elementary step CCHCHC* → 2CHC* on the Ir(100) surface | optB88-vdW//rev-vdW-DF2 (remark: the same calculation in rev-vdW-DF2 missed its lab check) | activation barrier relative to the adsorbed reactant 1.29 eV